DFT results

[MoO$_{2}$(C$_{6}$H$_{4}$O$_{2}$)$_{2}$]2− in water (distorted octahedral, singlet, ligand bound by 4 phenolic O; ligand, in any protonation state: catecholate) was studied in B3LYP-D4/C-PCM with no outer waters, where its highest harmonic wavenumber equals 3194 cm-1.

An yttrium–gallium defect pair (YZr–GaHf) in ordered Hf$_{0.5}$Zr$_{0.5}$O$_{2}$ in No. 7 (polar orthorhombic phase, Hf and Zr in alternate (001) planes, charge -1, spin 1/2, about C1 symmetry, nucleus: Hf with 7 O at 2.03 to 2.28 Å, 4.58 Å from the atom with the most spin) was studied in HSE06 hybrid DFT (remark: this charge is never the stable one; the isotropic part lacks core polarization), where its principal ¹⁷⁷Hf hyperfine value (smallest in size) equals 2.87 MHz, its principal ¹⁷⁷Hf hyperfine value (middle in size) equals 2.92 MHz and its principal ¹⁷⁷Hf hyperfine value (largest in size) equals 6.09 MHz.

The nearest metal to an H on metal at an O vacancy holding two H (charge 0) in amorphous In-Ga-Zn oxide (In:Ga:Zn = 10:1:1) was studied in LAK on r²SCAN geometries (remark: such values missed their lab check, which had only other elements; a learned potential made the glass; some sites include a lasting rearrangement of the glass), where its size of the quadrupole coupling C_Q of ¹¹⁵In (mean over 10 sites where that is In) equals 210 MHz, its size of the quadrupole coupling C_Q of ¹¹⁵In (lowest of 10 sites where that is In) equals 76 MHz, its size of the quadrupole coupling C_Q of ¹¹⁵In (highest of 10 sites where that is In) equals 389 MHz, its scatter (1σ) of the size of the quadrupole coupling C_Q of ¹¹⁵In (over 10 sites where that is In) equals 97 MHz, its size of the quadrupole coupling C_Q of ¹¹⁵In (mean over the 3 sites where it's bonded to 4 O and 1 H) equals 278 MHz and its size of the quadrupole coupling C_Q of ¹¹⁵In (mean over the 5 sites where it's bonded to 5 O and 1 H) equals 182 MHz.

O_i close to the Ge(001)–HfO$_{2}$ boundary (1.1 Å into the Ge from interface 1, the upper (001) face of Ge against HfO2, bonded to 2 Ge at charge +2, bonded to 1 Ge + 1 Hf at charge -2) was studied in HISS (remark: one site in one model; includes a wider rearrangement of the stack; its rebonding leaves an atom further out short of a bond; not converged with the cell's size; its depth differs with its charge; the same calculation in HSE06 missed its lab check), where its effective correlation energy U (charge 0) equals 1.72 eV and its effective correlation energy U (charge -1) equals -1.38 eV.

The recoil ejection of Cl from the surface of initially bare Mo(110), then modified (added Cl: 10.7 per nm²) (kick along the outward normal to the Cl atom, which has 1 Cl-Mo bond to the surface and is outermost, 0.84 nm² cell at 0 K, one trajectory after a recoil of 3.488 eV) was studied in r²SCAN molecular dynamics, where its magnetic moment within the Cl's atomic spheres (at 13.78 fs) equals 0.00 μB, its magnetic moment within the Cl's atomic spheres (at 25.92 fs) equals 0.00 μB, its magnetic moment within the Cl's atomic spheres (at 43 fs) equals 0.00 μB, its magnetic moment within the Cl's atomic spheres (at 63.5 fs) equals 0.00 μB, its magnetic moment within the Cl's atomic spheres (at 83.49 fs) equals 0.00 μB and its magnetic moment within the Cl's atomic spheres (at 110.01 fs) equals 0.37 μB.

Within r²SCAN ΔSCF on r²SCAN+rVV10 geometries, an N atom (bonded to C and W; one of 2 alike) of intact adsorbed W(NtBu)2(NMe2)2 on hydroxylated monoclinic HfO$_{2}$(-111) surface (2.3 terminal OH/nm², 2.3 bridging OH/nm²) (coverage 0.57 per nm²) (remark: not checked against measurements; at best metastable, as a reacted form is lower) is found to have a core-level N 1s binding-energy shift (relative to N bonded to C and W in gaseous W(NtBu)2(NMe2)2) of 0.22 eV, an initial-state part of the N 1s shift (relative to N bonded to C and W in gaseous W(NtBu)2(NMe2)2) of 1.07 eV and a final-state (screening) part of the N 1s shift (relative to N bonded to C and W in gaseous W(NtBu)2(NMe2)2) of -0.85 eV.

an adatom of Cr on free-standing monolayer InSe was studied in dielectric-dependent range-separated hybrid r²SCAN (remark: such values missed their lab check), where its transition level above valence band (+1/0) equals 2.08 eV, its transition level below conduction band (+1/0) equals 1.10 eV, its transition level relative to the vacuum level (+1/0) equals -4.87 eV, its transition level above valence band (0/-1) equals 2.95 eV, its transition level below conduction band (0/-1) equals 0.23 eV and its transition level relative to the vacuum level (0/-1) equals -4.00 eV.

Within transition-state theory on RPBE//r²SCAN+rVV10, the ligand transfer F* + GeCl4 → Cl* + GeFCl3, which hands Cl to a top Ga atom (originally bonded to 5 F) on 5-coordinated surface site of GaF$_{3}$ (01-12) (2.01 nm² cell) (remark: r2SCAN+rVV10 missed its lab check on barriers; this method's largest rise lies between other states) is found to have a log10 of the rate of crossing the barrier in s⁻¹ (from the gas at 1 Torr, per free site, 150 °C) of -10.2, a log10 of the rate of crossing the barrier in s⁻¹ (from the gas at 1 Torr, per free site, 250 °C) of -8.2 and a log10 of the rate of crossing the barrier in s⁻¹ (from the gas at 1 Torr, per free site, 350 °C) of -6.9.